Simulation summary

hexagonal NiCl$_2$ (nickelous chloride) (P6$_3$mc, hexagonal), Se dopant on a Cl site ($\mathrm{Se_{Cl}}$) (site 2 of 2), 1-in-16 replacement
functional: rVV10
substitution energy: 1.72 eV

monoclinic PtPd$_3$Ag$_2$ (P2$_1$/m, monoclinic)
functional: PBEsol
remark: without LO-TO splitting
highest zone-center phonon: 212 cm⁻¹

rhombohedral ordered In$_{0.5}$Al$_{0.5}$Sb (R3m, rhombohedral), neutral missing In atom ($\mathrm{V_{In}}$) (site 2 of 2), simulation box of 32 atoms
functional: r²SCAN
mean outward shift of the defect site's first shell of neighbours: -0.354 Å
largest shift of a host atom: 0.383 Å

triclinic Ge$_2$SbSe$_3$ (P$\bar{1}$, triclinic), In dopant on a Ge site ($\mathrm{In_{Ge}}$) (3-fold site), 1-in-12 replacement
functional: HSEsol
density of states within about 0.4 eV of the Fermi level: 0.185 states/eV per atom

RuMn3S6 (R-3), Zn substituting for Mn (site 1 of 2), 1 in 9
functional: r²SCAN
remark: not the ground state
lattice constant a: 6.041 Å
lattice constant c: 16.37 Å
mean distance from the doped site to its 6 nearest neighbours: 2.469 Å
change in volume per atom: 0.173 %

monoclinic TiMnO$_4$ (P2/c, monoclinic), neutral antisite Mn on the Ti sublattice ($\mathrm{Mn_{Ti}}$), simulation box of 24 atoms
functional: PBEsol+DMFT
remark: not the ground state
largest lasting moment of a d shell in the paramagnet: 2.944 μB
largest instantaneous moment of a d shell: 3.145 μB

rhombohedral Pd$_2$Sn$_4$Sb (R$\bar{3}$m, rhombohedral)
functional: MS-PBEl
density of states within about 0.4 eV of the Fermi level: 0.462 states/eV per atom

tetragonal Sr$_2$Au (I4/mcm, tetragonal)
functional: r²SCAN
lattice constant a: 7.648 Å
lattice constant c: 7.362 Å

MoFe2Pt3 (P4/mmm), (110) surface, 3.8 Å film
functional: PBEsol
work function: 5.05 eV

rhombohedral InBi$_2$Se$_4$ (R$\bar{3}$m, rhombohedral)
functional: PET-MAD-S 1.6 (machine-learned potential)
remark: doubtful: it includes the strain energy of another functional's geometry
formation energy: -0.47 eV per atom

Sc3CuAl2, (101) film, about 12 Å thick ({310} on the underlying cubic axes), with In for the outermost Al
functional: PBEsol
work function: 3.58 eV

orthorhombic K$_2$FeC$_4$O$_4$ (Fddd, orthorhombic), neutral missing K atom ($\mathrm{V_{K}}$), relative to the pure elements, supercell of 44 atoms
functional: r²SCAN
formation energy: 3.19 eV

monoclinic Y$_3$Sc$_4$AlN$_8$ (P2, monoclinic)
functional: evGW0@r2SCAN
theoretical widest gap near the Fermi level: 0.784 eV
theoretical gap between filled and empty levels: 0.784 eV

orthorhombic SrYAgSSe$_2$ (Cmcm, orthorhombic), (110)-oriented surface, 3.9 Å slab
functional: HSE06
theoretical smallest direct gap: 2.054 eV

hexagonal Ti$_4$AuSbN$_2$ (P$\bar{6}$m2, hexagonal), neutral missing N atom ($\mathrm{V_{N}}$), simulation box of 32 atoms
functional: PBEsol
density of states within about 0.4 eV of the Fermi level: 0.713 states/eV per atom

monoclinic TaW$_4$S$_8$Se$_2$ (Cm, monoclinic), freestanding sheet, 2L
functional: rVV10
theoretical band gap: 0.00 eV